{"formula": "aqueous cleavage of the Ge-Ge bond of Ge(OGeH3)2(GeH3)-GeH3 (a cluster model of germanium under its native oxide) by water", "case": "3 further explicit waters, in pure water, associative path", "xc": "ωB97M-V/SMD//B3LYP-D4", "remark": "this method missed its lab check", "ΔE_elec of the product complex vs. separated reactants [kJ mol⁻¹]": -47.2}
{"formula": "aqueous Ga-O scission with HF2⁻ as the etching species (Ga(OH)F(H2O)-OGa(OH)2(H2O) cluster for Ga2O3)", "case": "3 further explicit waters, etchant at 1 mol/L, a path on which the metal first binds the new group", "xc": "ωB97M-V/SMD//B3LYP-D4", "remark": "this method missed its lab check; includes the metal's uptake of water; the metal may hold too few waters; forms with a further bridge, which can be much lower, were left out", "ΔE_elec of the product complex vs. separated reactants [kJ mol⁻¹]": -136.3}
{"formula": "F⁻ attack on SiF3-CH2Si(OH)3 (a cluster representing SiC or SiCO) with Si–C cleavage in water", "case": "3 further explicit waters, etchant at 1 mol/L, associative path", "xc": "ωB97M-V/SMD//B3LYP-D4", "remark": "this method missed its lab check", "ΔE_elec of the product complex vs. separated reactants [kJ mol⁻¹]": -197.9}
{"formula": "aqueous cleavage of the Si-O bond of Si(CH3)2-O in the ring Si(CH3)2O(SiH2O) (a cluster model of a low-k organosilicate) by water (helped by H3PO4)", "case": "3 further explicit waters, etchant at 1 mol/L, associative path", "xc": "ωB97M-V/SMD//B3LYP-D4", "remark": "this method missed its lab check; a structure keeps a stray imaginary mode", "ΔE_elec of the product complex vs. separated reactants [kJ mol⁻¹]": -132.0}